W5Mo3 (space group Pm)
functional: MACE-MPA-0 (machine-learned potential)
enthalpy of formation: 0.1 eV per atom

SrCuPb (space group P6₃/mmc, #194)
functional: DFT (PBEsol)
enthalpy of formation: -0.3 eV per atom

NbVN₂ (space group P6̄, #174)
functional: vdW-DF2
enthalpy of formation: -1.1 eV per atom

TiNbPt6 (space group P4/mmm)
functional: OFR2
enthalpy of formation: -0.7 eV per atom

GeTiO4 (space group Cc)
functional: hybrid DFT (HSE06)
remark: doubtful: it includes the strain energy of another functional's geometry
enthalpy of formation: -2.4 eV per atom

AgSn₂As₃ (space group Cc, #9)
functional: optB88-vdW
remark: doubtful: it includes the strain energy of another functional's geometry
enthalpy of formation: 0.0 eV per atom

MgHgTe₂ (space group P3m1, #156)
functional: hybrid DFT (HSE06)
enthalpy of formation: -0.7 eV per atom

BaBiO₃ (space group P1̄, #2)
functional: DFT (PBEsol)
enthalpy of formation: -1.9 eV per atom